DFT results

DFT-HSE06 gives neutral La(Ga) (5-fold site) in LaRhGa₃ [I4mm, No. 107] (25-atom supercell, referenced to the pure elements) (remark: doubtful: it includes the strain energy of another functional's geometry) a ΔEf of 1.27 eV.
r2SCAN+rVV10 gives neutral Ni(Cd) in LuNi₄Cd [F4̄3m, No. 216] (24-atom supercell, referenced to the pure elements) a ΔEf of 0.96 eV.
DFT-HSE06 gives neutral Va(Sc) in Mg₂ScSbO₆ [R3, No. 146] (40-atom supercell, referenced to the pure elements) (remark: doubtful: it includes the strain energy of another functional's geometry) a ΔEf of 14.53 eV.
DFT-PBEsol gives neutral Va(Mg) (site 3 of 3) in Mg₃PdCu [Cmcm, No. 63] (30-atom supercell, referenced to the pure elements) a ΔEf of 1.58 eV.